r²SCAN run on Cu4NiS4 (I-42m) finished: E_f = -0.3 eV atom⁻¹
r2SCAN+rVV10 run on C9H12Cl2N4 (P-1, no. 2) finished: energy separation between the two highest valence bands = 0.03 eV
r2SCAN+rVV10 run on TiCs2TeSe2 (Cmcm, no. 63) finished: E_f = -1.4 eV atom⁻¹
r²SCAN run on Zr12AuAl3 (P4/mmm) finished: spectral width of the indefinite-permittivity range = 0.00 eV, mean ε2 over 800–2500 nm (interband only, no Drude term) = 53